Simulation summary

Sc3InS in Pm-3m | optB86b-vdW | mean atomic volume: 22.0 Å3/atom
Li2MgSiTe4 in No. 121, uniaxial strain ε = -2% along [100] | r2SCAN+SOC | mean atomic volume: 30.3 Å3/atom
PbSiSn3 in No. 160 | SevenNet-l3i5 (machine-learned potential) | mean atomic volume: 34.4 Å3/atom
PbSSe in No. 46 | r²SCAN | mean atomic volume: 25.6 Å3/atom